When a freestanding sheet of triclinic AsS2Tl [P-1] (1 layer) is calculated with HSE06, the theoretical lowest direct band-gap energy E_dir is 2.172 eV. As measured, bulk AsS2Tl (lorandite, P21/c) has a band gap of 1.8 eV.
We ran HISS on the rhombohedral ordered Mg0.2Cd0.8Te(11-20) surface [R3m] (9.2 Å film) and found that its theoretical lowest direct band-gap energy E_dir is 2.686 eV.